Calculated properties

C on Si's site near the interface of nitrided SiO2 on the polar faces of 4H-SiC, 1.1 Å into the 4H-SiC from interface 2, the C face, (000-1), of 4H-SiC against nitrided SiO2, at a site bonded to 2 C + 2 N; HISS (remark: one site in one model; the same calculation in HSE06 missed its lab check); effective correlation energy U (charge -2) 1.67 eV
the reaction MoOF4* → MoF4* + O* on Mo(110) precovered with 14.3 Al per nm², 1.12 nm² cell; harmonic transition-state theory on RPBE//rev-vdW-DF2 (remark: an adsorbed state may be short-lived; it may split as it lands; the barrier may be far too high, as the path may not begin at the reactant's lowest pose; the barrier may be far too high, as the top wasn't joined to the reactant; no saddle, as the path falls straight to the products; may be too fast, as any rise to the separated fragments isn't counted); log10 of the forward rate constant in s⁻¹ (200 °C) 5.1; log10 of the forward rate constant in s⁻¹ (300 °C) 6.3; log10 of the forward rate constant in s⁻¹ (400 °C) 7.2
hydroxylated anatase TiO2(001), with 4.7 terminal OH per nm², C atom (bonded to H and 2 C) of intact adsorbed acetylacetone (enol), coverage 0.78 per nm²; r²SCAN ΔSCF on r²SCAN+rVV10 geometries (remark: the real surface's full reconstruction is left out); core-level C 1s binding energy (from the vacuum level of the adsorbate-free surface, calibrated to one measured line) 290.33 eV
gaseous PHBr, name: bromohydridophosphorus; binary-encounter-Bethe (BEB) theory on G0W0 levels//ωB97X-D3(BJ) (remark: this method missed its lab check); peak total electron-impact ionization cross section 8.61 Å²
V_O with NH added near the interface of o-HfO2(100) on a-SiO2, 0.3 Å from interface 1, on the orthorhombic HfO2 side; HISS (remark: one site in one model; not checked against measurements); passivation reaction energy (negative if exothermic) exchanging atoms with N2 molecules and H2 molecules (Fermi level at mid-gap of orthorhombic HfO2) -1.19 eV; passivation reaction energy (negative if exothermic) from NH3, releasing H2 (Fermi level at mid-gap of orthorhombic HfO2) 0.04 eV
a-InGaZnO4 at a low density of 5.24 g/cm³, O atom (bonded to 1 In, 2 Ga and 1 Zn; 2.88 Å from the defect) at an O vacancy holding one H (charge -1; as H on metal; the missing O was bonded to 2 In and 1 Zn; nearest metals In at 1.5 Å, In at 1.8 Å, Zn at 2.1 Å, Ga at 3.3 Å and Zn at 3.5 Å); LAK on r²SCAN geometries (remark: such values missed their lab check; a learned potential made the glass; it may ionize in a larger cell; metals trap two of the electrons, and in HSE06 such forms are almost never as stable as charge +1); quadrupole coupling C_Q of ¹⁷O 3.71 MHz
wurtzite GaN with Ca on 8.33% of the cation sites and Hf on 8.33% of the cation sites, (0001) film at +2% biaxial strain, one quasi-random Ga40Ca4Hf4N48 cell, lowest unconstrained path found for polarization reversal in 48 formula units; DFT-PBEsol (remark: not checked against measurements); switching barrier 77.3 meV per formula unit
GB diffusion of P in the Σ5 (210)[001] symmetric tilt GB of fcc Rh; DFT (r2SCAN) (remark: this method missed its lab check); segregation energy from its most stable site in bulk Rh (negative if bound) -1.89 eV